Calculated properties

With PBEsol, we obtain for MnP-type NiGe (biaxial ε∥ = -1.6%, (100) plane) (remark: doubtful) an elastic strain energy of 4.666 meV/atom. Calculations on Fe2Co2Ni in R3m (+1.5% uniaxial strain along [11-20], other dimensions held) with LDA yield a D(E) averaged from about 0.2 eV below to about 0.2 eV above EF of 1.205 states/eV per atom, a spin polarisation in the vicinity of the Fermi level of -31.43 % and a maximum local spin moment of 2.390 μB. Calculations on Ag₄CuPdIn₂ in Pmm2 with PBE (remark: without LO-TO splitting) yield an ω_max(Γ) of 166 cm-1. With revTPSS, we obtain for YSc₃Al₂N₆ in P3m1 (ordering with P3m1 symmetry, 8% of pairs unlike) (remark: doubtful: it includes the strain energy of another functional's geometry) a formation energy from the elements of -1.62 eV atom⁻¹. With GFN1-xTB (tight binding), we obtain for GaAlP2 in P-4m2 (remark: without LO-TO splitting) an ω_max(Γ) of 369 cm-1. With MACE-MPA-0 (machine-learned potential), we obtain for CdSn₄S₅ in I4/mmm a volume of 25.9 A^3/atom. With PBEsol, we obtain for ordered Si₀.₅Sn₀.₅ in P3m1 (biaxial ε∥ = -1%, (112̄0) plane) a volume of 26.5 A^3/atom. Calculations on D022 VNi₃ (at 6 gigapascals) with PBEsol yield a D(E) averaged from about 0.2 eV below to about 0.2 eV above EF of 0.640 states/eV per atom and a Fermi velocity averaged over the Fermi surface of 2.806 10⁵ m/s.